DFT results

Calculations on PdAu4Sn (P-1, #2) with DFT-PBEsol yield a theoretical energy gap of 0.0 eV.